First-principles data

## GaSe, two-dimensional crystal, two layers, turned 180°, Se over Se
HSEsol results
ionization potential: 6.1 eV

## ZrRu2SiGe (Pmmn, no. 59), 2 + 2 superlattice
PET-OMAD-S (machine-learned potential) results
bulk modulus B: 175 GPa

## LuHBr2 (P63/mmc)
PET-OMAD-S+D3(BJ) (machine-learned potential) results
elastic modulus C44: 7.71 GPa
Poisson's ratio (Hill): 0.249

## TlInSn2Bi2 (Pm), 2 + 2 superlattice
optB86b-vdW results
remark: doubtful: it includes the strain energy of another functional's geometry
formation energy from the elements: 0.0 eV/atom

## ZrTiNb4Cd2 (Pmmm, no. 47), 2 + 2 superlattice
DFT (r2SCAN) results
V/N: 19 Å³/atom

## Cr2TiTe2Se2 (P21/m, no. 11), 2 + 2 superlattice
PET-OMat-S (machine-learned potential) results
G_VRH: 29.96 GPa
aggregate Young's modulus Y (VRH): 74.33 GPa
Poisson's ratio (Hill): 0.240
longitudinal sound velocity vl (polycrystalline): 3.830 km/s
transverse sound velocity vt of the polycrystalline aggregate: 2.239 km/s
θD^el: 262.1 K

## PuRh3B2 (P6/mmm, no. 191)
DFT-PBEsol results
average DOS within approximately ±0.4 eV of the Fermi level: 1.129 states/eV per atom
spin polarization around the Fermi energy: 70.15 %
maximum site-projected spin moment: 4.830 Bohr magnetons

## Ta2Ti2WRu3 (P4/mmm), 4 + 4 superlattice
DFT-PBEsol results
formation energy from the elements: -0.4 eV/atom

## Rh6FeIr (P-6m2, no. 187), 1 + 1 superlattice
WC results
remark: doubtful: it includes the strain energy of another functional's geometry
formation energy from the elements: 0.0 eV/atom

## Ta2GaC (R3m, no. 160)
LAK results
remark: doubtful: it includes the strain energy of another functional's geometry
formation energy from the elements: -0.6 eV/atom

## ZrV2Mn (P4/mmm, no. 123)
DFT (r2SCAN) results
volumetric mass density: 6.968 g/cc
mean nearest-neighbor separation: 2.584 Å
unit-cell parameter a: 2.917 Å
c-axis length: 6.948 Å
average distance from V to its 13 nearest neighbors: 2.776 Å

## B2 MgLi (Pm-3m, no. 221)
hybrid DFT (HSE06) results
formation energy from the elements: -0.1 eV/atom